Within HSE06@PBE, a (100)-oriented surface of zinc metasilicate [C2/m] (17.8 Å thick) is found to have an ionization energy of 7.75 eV.
Within PBE, a freestanding sheet of GeCrTe3 is found to have an ionization energy of 4.83 eV.